Simulation summary

Compound; Space group; Method; Remark; Magnetic moment per atom [Bohr magnetons per atom]
VPd6Al; P4/mmm; r²SCAN; -; 0.00
BaBe13; Fm-3c; r²SCAN; -; 0.00
KMn6O12; I4/m; r²SCAN; -; 0.05
KGaSb4; Pnma; r²SCAN; -; 0.00
Cs2GeTe3; C2/m; r²SCAN+rVV10; -; 0.00
CaNiBN; P4/nmm; r²SCAN; -; 0.00
SrAu3Al3; Pmmn; r²SCAN; -; 0.00
AgIn2SbTe2; I-4m2; r²SCAN+rVV10; -; 0.00
TbSCl; P21/c; r²SCAN+rVV10; 4f moments left out; 0.00
monazite-type LaAsO4; P21/c; r²SCAN; -; 0.00
ZrRhGa; P-62m; r²SCAN; -; 0.00
ThFe4Co; P-6m2; r²SCAN; -; 1.81
stillwellite-type NdSiBO5; P31; HSE06; 4f moments left out; 0.00
Pr2Co2GaC; Immm; r²SCAN; 4f moments left out; 0.00
Co7Ni2; Cmcm; r²SCAN; -; 1.53
Y5CSe4; I4/m; rev-vdW-DF2; -; 0.00